DFT results

* In₂CaP₂ (P6₃/mmc): r2SCAN electronic part of the relative permittivity at the r²SCAN level 10.14